HSE06 on r2SCAN geometries predicts that an O atom (bonded to 1 In, 1 Ga and 2 Zn; 2.87 Å from the defect) at an O vacancy holding two H (charge +2; as one H on metal and a hydroxyl; the missing O was bonded to 1 In, 1 Ga and 1 Zn; nearest metals Ga at 1.8 Å, Zn at 2.1 Å, In at 2.1 Å, Ga at 3.0 Å and Zn at 3.6 Å) in amorphous InGaZnO_x (In/Ga/Zn molar ratio 2/1/1) (remark: such values missed their lab check; a learned potential made the glass; includes a lasting rearrangement of the glass) has a ¹⁷O C_Q of 2.78 MHz.
HSE06 on r2SCAN geometries gives an O atom (bonded to 2 In and 2 Zn; 3.98 Å from the defect) at an O vacancy (charge 0; the missing O was bonded to 1 In, 2 Ga and 1 Zn; nearest metals Zn at 1.7 Å, Ga at 1.8 Å, Ga at 1.9 Å, In at 2.5 Å and Zn at 3.7 Å) in reduced-density amorphous InGaZnO₄ (ρ = 5.24 g cm⁻³) (remark: such values missed their lab check; a learned potential made the glass) a ¹⁷O C_Q of 2.75 MHz.
HSE06 on r2SCAN geometries predicts that an O atom (bonded to 3 In and 1 Ga at 1.92 to 2.42 Å) in amorphous indium-gallium oxide (1:1 In:Ga) (defect-free, quenched sample 1) (remark: such values missed their lab check; a learned potential made the glass) has a ¹⁷O C_Q of -3.91 MHz.
HSE06 on r2SCAN geometries gives an O atom (bonded to 2 In and 2 Ga; 2.63 Å from the defect) at interstitial H (charge -1; as a hydroxyl; nearest metals In at 2.6 Å, In at 2.6 Å, In at 2.7 Å, Ga at 2.8 Å and Ga at 2.9 Å) in amorphous In-Ga oxide (In:Ga = 3:1) (remark: such values missed their lab check; a learned potential made the glass; it may ionize in a larger cell; metals trap two of the electrons, and in HSE06 such forms are almost never as stable as charge +1) a ¹⁷O C_Q of -2.76 MHz.
HSE06 on r2SCAN geometries gives an O atom (bonded to 1 In, 2 Ga and 1 Zn; to 1 In and 2 Zn without the defect; 3.46 Å from the defect) at interstitial H (charge -1; as a hydroxyl; nearest metals In at 2.5 Å, Zn at 2.5 Å, In at 2.9 Å, Zn at 3.0 Å and In at 3.2 Å) in amorphous InGaZnO_x (In/Ga/Zn molar ratio 2/2/1) (remark: such values missed their lab check; a learned potential made the glass; metals trap two of the electrons, and in HSE06 such forms are almost never as stable as charge +1; includes a lasting rearrangement of the glass) a ¹⁷O C_Q of 3.12 MHz.
HSE06 on r2SCAN geometries gives an O atom (bonded to 3 In and 1 Zn at 2.05 to 2.16 Å) in amorphous In-Zn oxide (In:Zn = 5:1) (defect-free, quenched sample 1) (remark: such values missed their lab check; a learned potential made the glass) a ¹⁷O C_Q of -1.82 MHz.
LAK on r2SCAN geometries gives an O atom (bonded to 2 Ga and 2 Zn; 3.96 Å from the defect) at an O vacancy (charge 0; the missing O was bonded to 1 In, 1 Ga and 2 Zn; nearest metals Ga at 1.5 Å, Zn at 1.5 Å, Zn at 2.3 Å, In at 2.7 Å and Ga at 3.4 Å) in amorphous InGaZnO_x (In/Ga/Zn molar ratio 1/3/2) (remark: such values missed their lab check; a learned potential made the glass) a ¹⁷O C_Q of 1.33 MHz.
LAK on r2SCAN geometries predicts that an O atom (bonded to 3 In at 2.04 to 2.11 Å) in amorphous In-Ga-Zn oxide (In:Ga:Zn = 4:1:1) (defect-free, quenched sample 4) (remark: such values missed their lab check; a learned potential made the glass) has a ¹⁷O C_Q of 5.63 MHz.
LAK on r2SCAN geometries gives an O atom (bonded to 4 In; 2.60 Å from the defect) at an O vacancy holding one H (charge -1; as H on metal; the missing O was bonded to 3 In; nearest metals In at 1.8 Å, In at 1.9 Å, In at 2.2 Å, In at 3.5 Å and In at 3.5 Å) in In₂O₃ in the amorphous state (remark: such values missed their lab check; a learned potential made the glass; it may ionize in a larger cell; metals trap two of the electrons, and in HSE06 such forms are almost never as stable as charge +1) a ¹⁷O C_Q of -3.29 MHz.
r2SCAN predicts that an O atom (bonded to 2 In and 1 Zn at 1.94 to 2.06 Å) in amorphous InGaZnO_x (In/Ga/Zn molar ratio 10/1/1) (defect-free, quenched sample 1) (remark: such values missed their lab check; a learned potential made the glass) has a ¹⁷O C_Q of 5.85 MHz and an electric field gradient asymmetry parameter of 0.15.
LAK on r2SCAN geometries predicts that an O atom (bonded to 2 Ga and 1 Zn; 3.88 Å from the defect) at interstitial H (charge +1; as a hydroxyl; nearest metals Zn at 2.2 Å, Zn at 2.4 Å, Zn at 2.5 Å, Ga at 2.7 Å and Zn at 2.9 Å) in amorphous gallium-zinc oxide (2:1 Ga:Zn) (remark: such values missed their lab check; a learned potential made the glass) has a ¹⁷O C_Q of 4.03 MHz.
HSE06 on r2SCAN geometries predicts that an O atom (bonded to 1 Ga and 3 Zn; 3.95 Å from the defect) at interstitial H (charge +1; as a hydroxyl; nearest metals Zn at 2.5 Å, Zn at 2.7 Å, In at 2.7 Å, Zn at 2.7 Å and Ga at 2.8 Å) in amorphous In-Ga-Zn oxide (In:Ga:Zn = 1:3:6) (remark: such values missed their lab check; a learned potential made the glass; includes a lasting rearrangement of the glass) has a ¹⁷O C_Q of -3.60 MHz.
HSE06 on r2SCAN geometries gives an O atom (bonded to 1 In, 2 Ga and 1 Zn; 3.16 Å from the defect) at an O vacancy (charge +2; the missing O was bonded to 2 In and 1 Ga; nearest metals Ga at 2.2 Å, In at 2.5 Å, In at 2.6 Å, Ga at 3.1 Å and In at 3.4 Å) in amorphous InGaZnO_x (In/Ga/Zn molar ratio 1/4/1) (remark: such values missed their lab check; a learned potential made the glass; the sign means little, as η is near 1) a ¹⁷O C_Q of -2.74 MHz.
HSE06 on r2SCAN geometries predicts that an O atom (bonded to 3 In and 1 Ga at 1.87 to 2.61 Å) in amorphous InGaZnO_x (In/Ga/Zn molar ratio 5/1/6) (defect-free, quenched sample 1) (remark: such values missed their lab check; a learned potential made the glass) has a ¹⁷O C_Q of 3.62 MHz.
HSE06 on r2SCAN geometries predicts that an O atom (bonded to 4 In; 3.69 Å from the defect) at an O vacancy holding two H (charge +2; as one H on metal and a hydroxyl; the missing O was bonded to 3 In and 1 Zn; nearest metals Zn at 1.9 Å, In at 2.2 Å, In at 2.2 Å, In at 2.7 Å and Zn at 3.3 Å) in amorphous In-Zn oxide (In:Zn = 1:1) (remark: such values missed their lab check; a learned potential made the glass; the structure isn't a minimum in HSE06) has a ¹⁷O C_Q of 6.59 MHz.
r2SCAN predicts that an O atom (bonded to 3 In; 3.64 Å from the defect) at interstitial H (charge -1; as H on metal; nearest metals Zn at 1.6 Å, Zn at 1.7 Å, Ga at 3.1 Å, In at 3.3 Å and In at 3.3 Å) in amorphous InGaZnO_x (In/Ga/Zn molar ratio 3/1/2) (remark: such values missed their lab check; a learned potential made the glass; usually not the lowest form at this charge) has a ¹⁷O C_Q of 5.28 MHz and an electric field gradient asymmetry parameter of 0.21.
r2SCAN gives an O atom (bonded to 4 Zn; 3.80 Å from the defect) at an O vacancy holding two H (charge 0; as two H on metals; the missing O was bonded to 1 Ga and 2 Zn; nearest metals Zn at 1.8 Å, Zn at 1.9 Å, Ga at 2.4 Å, Zn at 3.3 Å and Ga at 3.3 Å) in amorphous InGaZnO_x (In/Ga/Zn molar ratio 1/1/4) (remark: such values missed their lab check; a learned potential made the glass; the sign means little, as η is near 1) a ¹⁷O C_Q of 2.56 MHz and an electric field gradient asymmetry parameter of 0.99.
r2SCAN gives an O atom (bonded to 1 In and 2 Ga; 2.58 Å from the defect) at an O vacancy (charge +2; the missing O was bonded to 2 Ga and 1 Zn; nearest metals Zn at 1.6 Å, Ga at 2.4 Å, Ga at 2.7 Å, Zn at 3.5 Å and Ga at 3.5 Å) in amorphous In-Ga-Zn oxide (In:Ga:Zn = 2:3:1) (remark: such values missed their lab check; a learned potential made the glass) a ¹⁷O C_Q of 4.58 MHz and an electric field gradient asymmetry parameter of 0.44.
HSE06 on r2SCAN geometries predicts that an O atom (bonded to 3 Ga; 3.71 Å from the defect) at interstitial H (charge -1; as a hydroxyl; nearest metals Ga at 2.4 Å, Ga at 2.4 Å, Zn at 2.9 Å, Ga at 2.9 Å and Ga at 3.3 Å) in amorphous Ga-Zn oxide (Ga:Zn = 5:1) (remark: such values missed their lab check; a learned potential made the glass; metals trap two of the electrons, and in HSE06 such forms are almost never as stable as charge +1) has a ¹⁷O C_Q of 4.96 MHz.
HSE06 on r2SCAN geometries gives an O atom (bonded to 1 In, 2 Ga and 1 Zn at 1.89 to 2.20 Å) in amorphous InGaZnO_x (In/Ga/Zn molar ratio 1/1/2) (defect-free, quenched sample 4) (remark: such values missed their lab check; a learned potential made the glass) a ¹⁷O C_Q of -2.61 MHz.
LAK on r2SCAN geometries gives an O atom (bonded to 3 Ga; 3.80 Å from the defect) at an O vacancy (charge 0; the missing O was bonded to 3 Ga; nearest metals Ga at 1.5 Å, Ga at 1.6 Å, Ga at 2.2 Å, Ga at 3.4 Å and Ga at 3.5 Å) in Ga₂O₃ in the amorphous state (remark: such values missed their lab check; a learned potential made the glass) a ¹⁷O C_Q of 4.87 MHz.
LAK on r2SCAN geometries gives an O atom (bonded to 2 In and 1 Ga; 2.88 Å from the defect) at an O vacancy holding two H (charge +2; as one H on metal and a hydroxyl; the missing O was bonded to 2 In and 2 Zn; nearest metals In at 2.0 Å, Zn at 2.2 Å, In at 2.4 Å, Zn at 2.7 Å and Zn at 3.1 Å) in amorphous InGaZnO_x (In/Ga/Zn molar ratio 3/1/1) (remark: such values missed their lab check; a learned potential made the glass) a ¹⁷O C_Q of 3.97 MHz.
HSE06 on r2SCAN geometries predicts that an O atom (bonded to 1 In and 2 Ga at 1.85 to 2.11 Å) (the lower in coupling of 2 such) in amorphous indium-gallium oxide (1:5 In:Ga) (defect-free, quenched sample 2) (remark: such values missed their lab check; a learned potential made the glass) has a ¹⁷O C_Q of 5.16 MHz.
HSE06 on r2SCAN geometries predicts that an O atom (bonded to 1 In and 3 Zn; 3.99 Å from the defect) at interstitial H (charge -1; as a hydroxyl; nearest metals In at 2.3 Å, Zn at 2.4 Å, Zn at 2.5 Å, Zn at 2.5 Å and Zn at 2.6 Å) in amorphous indium-zinc oxide (1:5 In:Zn) (remark: such values missed their lab check; a learned potential made the glass; metals trap two of the electrons, and in HSE06 such forms are almost never as stable as charge +1; the sign means little, as η is near 1) has a ¹⁷O C_Q of 2.12 MHz.